DFT results

surface reaction SiHCl$_3$_ads → SiCl$_3$_ads + H_ads on single-crystal Mo(321) by rev-vdW-DF2 (remark: not checked against measurements) -> reaction energy (each species adsorbed separately) -1.24 eV
clean Ru(0001) surface, reaction CoCp(CO)2 → Co(C5H5)(CO)* + CO* (CoCp(CO)2 = dicarbonyl(cyclopentadienyl)cobalt), surface cell area 1.01 nm² by r2SCAN+rVV10 (remark: not checked against measurements) -> reaction energy (from the separated reactants to the adsorbed products) -4.20 eV